Computed values

Crystal  Symmetry  Case  Method  Remark  Result
asymmetric 24.7° tilt grain boundary about [110], (-6 6 5)/(-7 7 1) in bcc Mo  -  -  DFT (r2SCAN)  -  area-normalized excess volume 0.25 angstrom; shortest Mo-Mo contact 2.39 angstrom
the gas-phase dissociation NHMe → CH3 + NH  -  parent molecule: methylaminyl radical  CCSD(T)//ωB97X-D3(BJ)  not checked against measurements  bond dissociation energy at 0 K 3.25 eV
gaseous MoCl4(NEt2)  -  name: tetrachloro(diethylamido)molybdenum  B2GP-PLYP-D3(BJ)//ωB97X-D3(BJ)  not checked against measurements  vertical IE 7.83 eV; vertical electron affinity EA_v 2.57 eV; adiabatic EA 3.35 eV
amorphous 3:1:2 indium-gallium-zinc oxide  -  H atom (neighbours In at 1.87 Å (which has 4 O), In at 2.10 Å (4 O); nearest O at 2.91 and 2.93 Å) at an O vacancy holding one H (charge +1; as H on metal; the missing O was bonded to 3 In; nearest metals In at 2.1 Å, In at 2.2 Å, In at 2.6 Å, Zn at 3.3 Å and Zn at 3.5 Å)  LAK on r2SCAN geometries  such values missed their lab check, which had only other elements; a learned potential made the glass  ²H NMR quadrupolar coupling parameter C_Q 0.052 MHz; quadrupolar asymmetry parameter ηQ 0.15
surface decomposition of CH3NH2* to CH3NH* + H* on the Al termination of RuAl(100)  -  -  harmonic transition-state theory on r2SCAN+rVV10//rev-vdW-DF2  the same calculation in rev-vdW-DF2 missed its lab check on barriers; the program warned about an electronic state  log10 kf(200 °C) in s⁻¹ 3.6; log10 kf(300 °C) in s⁻¹ 5.2; log10 kf(400 °C) in s⁻¹ 6.4
AlN(10-10), with one NH2 on each top Al and one H on each top N  -  reaction N-AlCl2* + N2H4 → N-AlCl(NHNH2)* + HCl (co-reactant's ligand exchange; following N-H* + AlCl3 → N-AlCl2* + HCl; the grafted Al is bonded to one N and two NH2 of the surface), 0.93 nm² cell  transition-state theory on ωB97M-V//r2SCAN+rVV10  r2SCAN+rVV10 missed its lab check on barriers; a higher saddle may lie on the way; the products lie above the transition state  common logarithm of the rate constant in s⁻¹ for the adsorbed reactant to cross the barrier at 300 °C 3.5; common logarithm of the rate constant in s⁻¹ for the adsorbed reactant to cross the barrier at 400 °C 4.7
wurtzite GaN with Yb on 25% of the cation sites  -  stress-free, one quasi-random Ga36Yb12N48 cell, single domain  hybrid DFT (HSE06)  not checked against measurements  C11 278 GPa; C12 131 GPa; C13 115 GPa; C33 254 GPa; C44 78 GPa
α-cristobalite SiO2(101) with 4.9 Q3 silanols (single Si-OH) per nm²  -  reaction O-Si(nPr)Cl2* + H → O-Si(nPr)Cl* + HCl (ligand's removal by a hydrogen atom; following O-H* + Si(nPr)Cl3 → O-Si(nPr)Cl2* + HCl; the grafted Si is bonded to one O of the surface), 1.63 nm² supercell  ωB97M-V//r2SCAN+rVV10 with a CCSD(T) cluster correction  not checked against measurements  adsorption energy of the reactant before it reacts (negative values mean binding) 0.00 eV; ΔE_rxn from the separated reactants to the separated products 0.48 eV; ΔE_rxn from the separated reactants to the adsorbed products, prior to desorption 0.20 eV; product desorption energy 0.29 eV
non-crystalline Ga2O3  -  O atom (neighbours Ga at 1.82 Å (which has 4 O), Ga at 1.91 Å (5 O), Ga at 1.93 Å (5 O); 2.64 Å from the defect) at an O vacancy (charge +2; the missing O was bonded to 3 Ga; nearest metals Ga at 2.6 Å, Ga at 2.8 Å, Ga at 2.8 Å, Ga at 3.0 Å and Ga at 3.2 Å)  DFT (r2SCAN)  such values missed their lab check; a learned potential made the glass  NQCC C_Q for ¹⁷O 4.86 MHz; quadrupolar asymmetry parameter ηQ 0.16
gas-phase reaction SiMe(NMe2)3 + H2O → SiMe(NMe2)2(OH) + HNMe2  -  -  transition-state theory on PBE0-D3(BJ)  not checked against measurements; the barrier from the reactants' complex may be much higher  log10(k′/s⁻¹), with k′ the pseudo-first-order rate constant at 100 Pa co-reactant and 200 °C -8.4; log10(k′/s⁻¹), with k′ the pseudo-first-order rate constant at 100 Pa co-reactant and 300 °C -6.6; log10(k′/s⁻¹), with k′ the pseudo-first-order rate constant at 100 Pa co-reactant and 400 °C -5.3
tetragonal HfO2:La,Ta (P42/nmc, 6.25% La and 6.25% Ta relative to all cations)  -  fully relaxed, single Hf28La2Ta2O64 SQS  r2SCAN+rVV10  not checked against measurements; the tetragonal cell is distorted, and is tetragonal only on average  Hill-averaged bulk modulus 195 GPa; Hill shear modulus, GH 61 GPa
V_O defect in the interface region of HfO2 on Si(001)  -  1.0 Å into the amorphous HfO2 from interface 2, the lower (001) face of Si against HfO2, at a site bonded to 1 Hf + 1 Si  DFT (r2SCAN)  one site in one model; one charge is only metastable; a lower structure may be missing; the same calculation in HSE06 missed its lab check  energy of the +2/+1 charge transition level above the valence-band maximum of silicon -0.31 eV
bare α-Al2O3(0001)  -  ordered monolayer of the carboxylic acid C12H22O2 (R-COOH → RCOO* + H*, R = undec-10-enyl, H* on a surface anion), 5.11 molecules per nm², 1 per cell  rev-vdW-DF2  not checked against measurements  ΔE_rxn per molecule (vs uncoated surface + gas, negative if favourable) -2.95 eV; area-normalized reaction energy with respect to the uncoated substrate and the vapor (negative values favorable) -15.1 eV/nm²
monoclinic HfO2  -  substitutional Y on the Hf site, μ_tot(q = 0) = 1 μB, μ_tot(q = -1) = 0 μB  DD-r2SCAN  the same atoms are lower as another defect; such values missed their lab check  effective mode energy in charge state 0, one-dimensional 0/-1 configuration coordinate 25 meV; ΔE_rel at q = -1, initial geometry q = 0 1.38 eV; Huang–Rhys factor on the q = -1 potential energy surface, starting from the q = 0 structure 43; effective mode energy in charge state -1, one-dimensional 0/-1 configuration coordinate 28 meV; PL band width W(0 K) for electron capture by the 0 state 0.54 eV
Mo1 Si2  No. 139  unsupported (110) film with a thickness of 1.81 nm, made, 8 layers of atoms, upper face decorated with ordered fluorine adatoms (5.6 nm⁻²), J ∥ [1-1-1], T = 300 K  PBEsol on rescaled r2SCAN geometries  not checked against measurements  ballistic Landauer conductance per unit width at μ − EF = -0.2 eV 8.36 G₀/nm; ballistic Landauer conductance per unit width at μ − EF = -0.1 eV 7.17 G₀/nm; ballistic Landauer conductance per unit width at μ − EF = +0.1 eV 5.48 G₀/nm; ballistic Landauer conductance per unit width at μ − EF = +0.2 eV 5.75 G₀/nm
amorphous ternary oxide containing indium and zinc in a mole ratio of 1 to 5  -  O atom (neighbours Zn at 1.90 Å (which has 4 O), Zn at 2.00 Å (4 O), Zn at 2.00 Å (3 O), In at 2.37 Å (6 O); 3.14 Å from the defect) at interstitial H (charge -1; as H on metal; nearest metals Zn at 1.7 Å, Zn at 1.9 Å, Zn at 2.3 Å, Zn at 2.6 Å and Zn at 3.1 Å)  HSE06 on r2SCAN geometries  such values missed their lab check; a learned potential made the glass; usually not the lowest form at this charge  NQCC C_Q for ¹⁷O 5.74 MHz; quadrupolar asymmetry parameter ηQ 0.24
Ge(001)-(2×1), bare except at the reaction site  -  reaction GeH2* → GeH* + H* (decomposition of an adsorbed fragment; the group's H moves to a surface Ge atom that is two bonds from its site) bridging the two atoms of one dimer (Ge and Ge), 2.56 nm² supercell  r2SCAN+rVV10  -  d_H-Ge (new bond, final state) 1.54 angstrom
amorphous 3:2:1 indium-gallium-zinc oxide  -  Zn atom (bonded to 4 O; 3.99 Å from the defect) at interstitial H (charge -1; as a hydroxyl; nearest metals Ga at 2.4 Å, In at 2.8 Å, In at 2.9 Å, In at 3.1 Å and Ga at 3.1 Å)  DFT (r2SCAN)  not checked against measurements; a learned potential made the glass; metals trap two of the electrons, and in HSE06 such forms are almost never as stable as charge +1; includes a lasting rearrangement of the glass; without the cell's charged background, about 0.2 eV higher per unit of positive charge; with the core hole its sign may differ  ΔEB(Zn 1s, initial state) with respect to the pristine-film Zn average -0.48 eV; Zn 1s binding energy shift without final-state effects, relative to the same atom in the absence of the defect -0.15 eV
tetragonal PbTiO3  No. 99  substitutional Hf on the Ti site, Δμi = 0 for all elements, relative to the elemental phases  r2SCAN with HSE06 band edges  not checked against measurements  formation energy with the Fermi level at midgap -0.81 eV; favoured charge state with the Fermi energy at the middle of the band gap 0.00 e
Zn and Ge co-doped wurtzite AlN (8.33% and 8.33% of cation sites, respectively)  -  fully relaxed, single Al40Zn4Ge4N48 SQS  DFT (LDA)  -  open-circuit LA velocity along c, vL^D 10.11 km/s
Pca2₁ Hf0.5Zr0.5O2 with 6.25% Ti on the cation sites  -  (001) epitaxial film, biaxial strain of +2%, alloy modelled by one Hf15Zr15Ti2O64 SQS, spatially uniform switching by oxygen transit through the metal planes, via Pbcm  DFT (r2SCAN)  the same calculation in r2SCAN+rVV10 missed its lab check; real films switch at far lower fields  ideal coercive field from the steepest point of the switching energy profile, forward 15.8 MV/cm; intrinsic switching field from the maximum slope of the energy path, backward 15.8 MV/cm
gas-phase reaction Ir(Me-amd)(CO) + SiH4 → IrH(Me-amd)(SiH3)(CO)  -  Me-amd: N,N'-dimethylacetamidinate  ωB97X-D3(BJ)  -  separation in the product of the silicon and hydrogen atoms whose bond was cleaved 2.18 angstrom; Si–H Mayer bond order in the product (broken bond) 0.18; d(Ir–Si) of the new bond in the product 2.29 angstrom; Mayer bond order between the newly bonded Ir and Si atoms in the product 1.08; d(Ir–H) of the new bond in the product 1.59 angstrom; Mayer bond order between the newly bonded Ir and H atoms in the product 0.81
electron-attachment-induced cleavage of vapor-phase SiF2Br into neutral SiFBr and the atomic fluorine anion  -  -  B2GP-PLYP-D3(BJ)//ωB97X-D3(BJ)  not checked against measurements  thermochemical threshold at 0 K 1.26 eV
gas-phase reaction B(OiPr)3 → BH(OiPr)2 + Me2CO  -  -  CCSD(T)//PBE0-D3(BJ)  not checked against measurements  one-step enthalpic barrier at 298 K 280.8 kJ/mol
an isolated pair of neutral Al and Ir atoms  -  lowest electronic state found, relative to the separate atoms  scalar-relativistic ωB97M-V  not checked against measurements  interatomic potential at 0.25 Å 9389.9 eV; interatomic potential at 0.3 Å 5995.0 eV; interatomic potential at 0.35 Å 4024.8 eV; interatomic potential at 0.4 Å 2806.4 eV; interatomic potential at 0.45 Å 1999.2 eV; interatomic potential at 0.5 Å 1445.7 eV
Nb1 Rh1  No. 51  -  RPBE  not checked against measurements; the lattice has imaginary phonons at 295 K in one or more functionals  (ρ₀λ)_a, constant mean free path 11.6 ×10⁻¹⁶ Ω m²; ρλ along the b axis at constant λ 6.71 ×10⁻¹⁶ Ω m²; product of bulk resistivity and electron mean free path for current along c, with constant mean free path 7.71 ×10⁻¹⁶ Ω m²; ρλ averaged over directions at constant λ 8.23 ×10⁻¹⁶ Ω m²
single O vacancy near where noncrystalline Al2O3 meets the (11-20) face of ZnO  -  0.5 Å into the amorphous Al2O3 from interface 1, total charge +2, reaction: H in the O vacancy + H on a nearby anion → the vacancy + H2  HISS  one path at one site in one model; the products have a lower arrangement; not checked against measurements  barrier height for the reverse reaction 0.36 eV; energy change of the reaction (products minus reactants) 0.52 eV
amorphous ternary oxide containing indium and gallium in a mole ratio of 1 to 2  -  O atom (bonded to 3 Ga at 1.88 to 1.94 Å), quenched structure 1, no defects  DFT (r2SCAN)  such values missed their lab check; a learned potential made the glass  NQCC C_Q for ¹⁷O 6.46 MHz; quadrupolar asymmetry parameter ηQ 0.22
adsorbed CH2CNH on Hf/N-terminated HfN(100)  -  -  optB88-vdW//rev-vdW-DF2  the same calculation in rev-vdW-DF2 missed its lab check  E_ads (negative if bound) -2.71 eV; ΔEf (vs. CH4(g), NH3(g), H2(g)) 1.52 eV
wurtzite GaN  No. 186  substitutional Si on the N site, μ_tot(q = +5) = 0 μB, μ_tot(q = +4) = 1 μB  DD-r2SCAN  it has rearranged away from the named sites; one charge is never the lowest (negative U); the same atoms are lower as another defect; an unsure charge correction; such values missed their lab check  vertical optical emission energy, conduction band to defect, charge +5 before capture 1.64 eV; vertical defect-to-conduction-band transition energy, initial charge +4 3.54 eV; vertical luminescence energy for valence-band hole capture, initial defect charge +4 0.15 eV; vertical optical transition energy for hole ionization at q = +5 2.05 eV
bixbyite In2O3  -  interstitial O neighboring H at an interstitial site, C1-symmetric defect with net charge +1  HSE06 at r2SCAN's lattice  -  shortest defect bond length d_H-O from a single-k-point calculation in the 80-site supercell 1.013 angstrom; hydrogen–oxygen contact distance to the closest acceptor in front of the defect's H (supercell of 80 sites, single-k-point sampling) 1.475 angstrom; bond length r(O–H) (2nd shortest at the defect centre, 80-site simulation cell, one k-point) 1.475 angstrom
Sn substituting for Zn, with H added, near the a-Al2O3/a-InGaZn4O7 interface  -  at a depth of 6.8 Å in amorphous InGaZn4O7 from interface 1  HISS  one site in one model; shallow levels aren't counted  q(EF = E_VBM), a-InGaZn4O7 3 e; q(EF = E_CBM), a-InGaZn4O7 1 e